Calculations on cubic aluminum nitride (F-43m, #216) (uniaxial strain ε = -1% along [111]) with HSE06+BSE yield a refractive index at 589 nm with excitons of 2.260. In experiments on unstrained AlN (wurtzite, P63mc), the refractive index is 2.15 (300 K, infrared).